First-principles data

r2SCAN ΔSCF on r2SCAN+rVV10 geometries predicts that an N atom (in C8H14HfNO; bonded to 2 C and Hf) of the adsorbed product of the step O-Hf(C5H5)(NMe2)2* + MeOH → O-Hf(C5H5)(NMe2)(OMe)* + HNMe2 (earlier: HfCp(NMe2)3 binds at O-H and loses NMe2 as HNMe2) on (101)-oriented α-cristobalite SiO<sub>2</sub> with a single-silanol surface concentration of 4.9 × 10¹⁴ cm⁻² (adsorption density 0.61 nm⁻²) (remark: its lab check passed, but had no case like this; the product may have lower forms) has a N 1s core-level binding energy (CLBE, from the surface's pre-adsorption vacuum level, aligned to one measured peak) of 403.20 eV.

HSE06 ΔSCF on r2SCAN+rVV10 geometries gives an N atom (in H6HfN3; bonded to 2 H and Hf; accepting an H bond from N; one of 3 alike) of the adsorbed product of the step N-Hf(NH2)2(NEtMe)* + NH3 → N-Hf(NH2)3* + HNEtMe (earlier: Hf(NEtMe)4 binds at N-H and loses NEtMe as HNEtMe, then NH3 replaces the grafted group's NEtMe with NH2, releasing HNEtMe (twice)) on (0001) face of beta-Si<sub>3</sub>N<sub>4</sub> bearing 6.0 NH<sub>2</sub> and 6.0 NH species per square nanometre (adsorption density 0.67 nm⁻²) (remark: its lab check passed, but had no case like this; the product may have lower forms) a N 1s core-level binding energy (CLBE, from the surface's pre-adsorption vacuum level, aligned to one measured peak) of 401.29 eV and a XPS chemical shift of N 1s from the substrate component of 0.86 eV.